Simulation summary

With r2SCAN, we obtain for cubic Ti3In (Pm-3m, no. 221) a nearest-neighbour bond length d(Ti–In) of 2.98 Å and a first-neighbor distance r(Ti–Ti) of 2.98 Å.
Calculations on rhombohedral Ni(OH)Cl (R3m, no. 160) with r2SCAN+U+rVV10 yield a nearest-neighbour bond length d(O–H) of 0.97 Å, a nearest-neighbour bond length d(Ni–O) of 2.08 Å and a nearest-neighbour bond length d(Ni–Cl) of 2.41 Å.
With r2SCAN+U, we obtain for rhombohedral Li2CaMnCl6 (R3, no. 146) an effective mass of holes in the a–b plane of 10 m0 and a m*h,∥c of 8.5 m0.
With r2SCAN, we obtain for LaNbPt2Sn2 (Pmn21) a nearest-neighbour bond length d(Nb–Pt) of 2.53 Å, a nearest-neighbour bond length d(Pt–Sn) of 2.68 Å and a nearest-neighbour bond length d(La–Pt) of 2.95 Å.